According to DFT-PBE, NbO2 (P42/mnm) (on the lattice of RuO2) has a ⟨d_NN⟩ of 1.942 Å and a mean distance between the niobium site and the 6 closest atoms of 1.982 Å.
At the DFT-PBEsol level, Mn₂SSe (R-3m) (+3.6% biaxial strain in the (11-20) plane, other dimensions held) (remark: not the ground state) shows a ⟨d_NN⟩ of 2.550 Å, a d_min(Mn–first shell) of 2.517 Å and a longest Mn bond length in the first coordination shell of 2.692 Å.
At the PBE+D3(BJ) level, WHfO₄ (P-6m2) (on the lattice of WMoO4) shows a ⟨d_NN⟩ of 2.044 Å and a mean distance between the hafnium site and the 6 closest atoms of 2.040 Å.
According to DFT-PBE, Ga₂SbAs (P3m1) (+3% biaxial strain in the (0001) plane, other dimensions held) has a ⟨d_NN⟩ of 2.596 Å, a d_min(Sb–first shell) of 2.688 Å and a longest Sb bond length in the first coordination shell of 2.726 Å.
According to DFT-PBEsol, CdZrNi2In (Cmmm) (+1% uniaxial strain along [001], other dimensions held) has a ⟨d_NN⟩ of 2.578 Å, a d_min(Cd–first shell) of 2.712 Å and a longest Cd bond length in the first coordination shell of 2.736 Å.
According to DFT-PBEsol, HfTi₃Si₈ (Amm2) (-3% biaxial strain in the (100) plane, other dimensions held) has a ⟨d_NN⟩ of 2.466 Å, a d_min(Si–first shell) of 2.358 Å and a longest Si bond length in the first coordination shell of 3.046 Å.
At the DFT-PBEsol level, Cu2InGaO4 (P-3m1) (+2% uniaxial strain along [0001], other dimensions held) shows a ⟨d_NN⟩ of 1.924 Å, a d_min(In–first shell) of 2.162 Å and a longest In bond length in the first coordination shell of 2.162 Å.
At the DFT-PBEsol level, a free-standing 2D crystal of GeBi₂SeTe₃ shows a ⟨d_NN⟩ of 2.952 Å, a thickness between the outermost atoms of 11.03 Å, a cell length a of 4.199 Å and a mean distance between the bismuth site and the 6 closest atoms of 3.121 Å.